Calculated properties

We ran HSE06@PBE on monoclinic MgZnW2O8 (P2) and found that its calculated smallest direct gap is 4.916 eV.

We ran DFT (r2SCAN) on rhombohedral Cu2Ti3TeP6O24 (R3) (+3% (0001) biaxial strain, out-of-plane dimension fixed) and found that its mean distance to the nearest neighbour is 1.630 Å, its shortest distance from Cu to its first shell of neighbours is 2.229 Å and its longest distance from Cu to its first shell of neighbours is 2.546 Å.

We ran DFT-PBE on tetragonal Fe2IrPd (P4/mmm) (-0.8% equibiaxial strain in (001)) and found that its strain normal to the (001) plane is 0.868 %.

We ran DFT (LDA) on Ti3MoSi2C6 (C2) (+2% biaxial strain in the (001) plane) and found that its density of states within about 0.4 eV of the Fermi level is 0.481 states/eV per atom.